First-principles data

OsSi (osmium monosilicide) (space group Pm-3m, #221), freestanding (110) thin film (t = 2.91 nm), 14-layer slab | PBEsol on rescaled r2SCAN geometries | Fermi-level DOS per atom: 0.281 states/(eV atom)
Ta (tantalum metal) (space group Im-3m, #229), Ga randomly substituted for Ta, N_defects/N_sites = 12.0/100 | r2SCAN on PBEsol geometries | Fermi-level DOS per atom: 0.94 states/(eV atom)